amorphous Ga-Zn oxide (Ga:Zn = 1:5), Zn atom (bonded to 4 O at 1.95 to 2.08 Å), defect-free, quenched sample 6 by HSE06 on r²SCAN geometries (remark: such values missed their lab check; a learned potential made the glass) => ⁶⁷Zn C_Q -11.5 MHz
a-Ga-Zn-O (cation ratio Ga:Zn = 1:2), Zn atom (bonded to 4 O; 1.84 Å from the defect) at an O vacancy (charge +2; the missing O was bonded to 1 Ga and 2 Zn; nearest metals Zn at 1.8 Å, Ga at 1.9 Å, Zn at 2.2 Å, Ga at 3.1 Å and Zn at 3.4 Å) by HSE06 on r²SCAN geometries (remark: such values missed their lab check; a learned potential made the glass; includes a lasting rearrangement of the glass) => ⁶⁷Zn C_Q 14.0 MHz
a-In-Zn-O (cation ratio In:Zn = 1:2), Zn atom (bonded to 4 O; 2.13 Å from the defect) at an O vacancy (charge +2; the missing O was bonded to 5 Zn; nearest metals Zn at 2.0 Å, Zn at 2.1 Å, Zn at 2.1 Å, Zn at 2.5 Å and Zn at 2.5 Å) by r2SCAN (remark: such values missed their lab check; a learned potential made the glass; includes a lasting rearrangement of the glass) => ⁶⁷Zn C_Q 29.0 MHz, EFG tensor asymmetry 0.50
a-In-Zn-O (cation ratio In:Zn = 1:3), Zn atom (bonded to 4 O; 3.86 Å from the defect) at interstitial H (charge +1; as a hydroxyl; nearest metals Zn at 2.3 Å, Zn at 2.5 Å, In at 2.8 Å, In at 2.8 Å and In at 3.0 Å) by r2SCAN (remark: such values missed their lab check; a learned potential made the glass; includes a lasting rearrangement of the glass) => ⁶⁷Zn C_Q 40.3 MHz, EFG tensor asymmetry 0.38